Calculated properties

r2SCAN with a full core hole predicts that an O atom (of a hydroxyl; neighbours Ga at 1.88 Å (which has 4 O), Zn at 2.06 Å (5 O); H at 0.992 Å; 0.99 Å from the defect) at interstitial H (charge +1; as a hydroxyl; nearest metals Zn at 2.3 Å, Ga at 2.4 Å, Zn at 2.8 Å, In at 3.0 Å and Ga at 3.1 Å) in InGaZnO4 (amorphous) (1 eV broadening applied, energy calibrant: measured ZnO peak) (remark: such values missed their lab check; a learned potential made the glass; the structure isn't a minimum in HSE06; includes a lasting rearrangement of the glass) has an onset energy of the oxygen K-edge NEXAFS spectrum at the 0.25 Mb level of 533.76 eV, an E_centroid (O K-edge XAS, 528–548 eV) of 539.32 eV, a X-ray absorption peak energy Ep (O K edge, 1st of 3 peaks) of 535.2 eV, an energy of the 2nd of 3 maxima in the oxygen K-edge X-ray absorption spectrum of 537.5 eV and an O K-edge absorption peak energy (3rd of 3 peaks) of 539.3 eV.
r²SCAN gives Cu at the (10-12)[1-210] symmetric tilt grain boundary in hcp Ru (one solute atom per 0.69 nm²) (remark: this method missed its lab check) an energy change on moving the solute from a substitutional site in bulk Ru to the most stable segregation site of -0.57 eV.
r²SCAN gives a nearest-neighbor Mg_Si–C_Si pair in α-quartz SiO2 (charge -1, C1 symmetry, atom: the defect's C, with 3 O as neighbours) a largest wavenumber from the one-atom partial Hessian (rest of the lattice frozen) of 1446 cm-1, a second-highest vibrational wavenumber from the single-atom partial Hessian (all other atoms frozen) of 1151 cm-1 and an Einstein wavenumber along the softest principal axis (all other atoms fixed) of 705 cm-1.
rev-vdW-DF2 gives BH2F(ads) on Mo(321) a vibrational zero-point energy change accompanying adsorption of 0 eV, a net QTAIM charge on the adsorbate of -0.77 e, a ΔWF on adsorption, 1.11 nm² per adsorbate of 0.06 eV and a highest unscaled harmonic adsorbate frequency ω_max of 1657 cm-1.
HSE06-D3(BJ)//r2SCAN+rVV10 gives the etch step (*Ge)2(*SiH)GeH + H2O(g) → (*Ge)2(*SiH)Ge(OH) + H2(g) (H2O replacing H) on H-terminated Si0.5Ge0.5(100)-(2×1) surface with one H per dimer atom (1.22 nm^2 surface supercell) (remark: r2SCAN+rVV10 missed its lab check on barriers; one random arrangement of the alloy) an intrinsic barrier from the adsorbed state of 1.80 eV, a relative energy of the transition state, with the separated reactants as zero of 1.57 eV, an activation energy of the reverse reaction, measured from the adsorbed products of 1.54 eV and an overall barrier height with desorption, max(Ej − Ei) for state j after state i of 1.80 eV.
r2SCAN+rVV10 predicts that polar orthorhombic (Pca21) HfO2 ((111) film at +3% biaxial strain) (remark: not checked against measurements) has a unit-cell parameter a of 5.307 Å, a unit-cell parameter b of 5.083 Å and a c of 5.091 Å.